Computed values

rev-vdW-DF2 on r2SCAN+rVV10 geometries run on amorphous Al2SiO5, one Kr atom, at one cell's bottleneck, in a ring of 3 Al, 3 Si and 6 O atoms, centred 2.19 Å from the nearest atom of the undisturbed glass, closest contact Kr to O 2.56 Å (remark: not checked against measurements; a learned potential made the glass; bonds of the glass change; counted from a lower form of the glass) finished: barrier to diffusion (highest point of the easiest path through the glass, relative to the lowest site) = 2.63 eV
PBE0-D3(BJ) on r2SCAN+rVV10 geometries run on amorphous Al3O3N, one triplet O2 molecule (remark: not checked against measurements; a learned potential made the glass; the search can miss sites where the gas takes an electron or reacts; for the intact gas, which may also react with the glass; may be too low, as a cell with no path isn't counted; in some cells the gas reacts beyond the saddle, or the gas is partly an ion, which semilocal DFT favours, or some of the gas's spin passes to the glass, or another electronic state may be lower, or the barrier is only a lower bound for its path, or a lower path may be missing) finished: barrier to diffusion (highest point of the easiest path through the glass, relative to the lowest site, median over 4 cells) = 3.37 eV
rev-vdW-DF2 on r2SCAN+rVV10 geometries run on amorphous WO3, one Ar atom (remark: not checked against measurements; a learned potential made the glass; its cells are open ones, with large voids; in some cells one of the path's saddles is unconfirmed, so the barrier may be too low, or counted from a lower form of the glass, or a lower path may be missing, or the top is approximate, as no saddle converged) finished: barrier to diffusion (highest point of the easiest path through the glass, relative to the lowest site, median over 3 cells) = 0.15 eV